HSE06 run on NbTa3Li3CsS12 [R-3] (remark: doubtful: the cell and its end members may not have kept one structure) finished: CsLi3Ta4S12–CsLi3Nb4S12 mixing energy (Im-3 endmembers as reference) = -0.107 meV/atom
PBEsol run on Nb3TaLi3CsS12 [R-3] (remark: doubtful: the cell and its end members may not have kept one structure) finished: CsLi3Ta4S12–CsLi3Nb4S12 mixing energy (Im-3 endmembers as reference) = 0.028 meV/atom